Calculated properties

Crystal & Space group & Case & Theory & Remark & Formation enthalpy [eV] \\
\hline
Ge5 Mn12 & R32 & neutral Mn-on-Ge antisite defect (Mn$_{\mathrm{Ge}}$) (10-fold site), 34-atom host supercell, Mn-rich regime & r2SCAN & - & 1.39 \\
TiNi2Si2 & I4/mmm & neutral Ni vacancy, 25-atom cell, from the pure elements & r²SCAN+rVV10 & doubtful: it includes the strain energy of another functional's geometry & 1.28 \\
Al3 As5 Ga3 P1 & P1 & neutral P-on-Al antisite defect (P$_{\mathrm{Al}}$) (site 2 of 3), 24-atom host supercell, chemical potentials taken from the elemental phases & r2SCAN & - & 3.09 \\
YGa2Sb & P4/mmm & neutral Y-on-Sb antisite, 32-atom cell, from the pure elements & r²SCAN+D3(BJ)+SOC & doubtful: it includes the strain energy of another functional's geometry & 0.39 \\
SiSn & P2/m & neutral Si vacancy (site 3 of 3), 24-atom cell, Sn-rich & N12 & doubtful: it includes the strain energy of another functional's geometry & 0.45 \\
Ag2 Cr3 S8 Ta1 & P2/m & neutral Cr vacancy (V$_{\mathrm{Cr}}$) (site 1 of 2), 28-atom host supercell, chemical potentials taken from the elemental phases & r²SCAN+rVV10 & not the ground state; doubtful: it includes the strain energy of another functional's geometry & 4.66 \\
Cu1 Pd1 Rh1 Ti1 & Pmmm & neutral Pd-on-Ti antisite defect (Pd$_{\mathrm{Ti}}$), 32-atom host supercell, chemical potentials taken from the elemental phases & SOGGA11 & doubtful: it includes the strain energy of another functional's geometry & 2.27 \\
Ag1 Au1 S4 & P2/c & neutral Ag vacancy (V$_{\mathrm{Ag}}$), 24-atom host supercell, chemical potentials taken from the elemental phases & HSE06 & doubtful: it includes the strain energy of another functional's geometry & 1.24 \\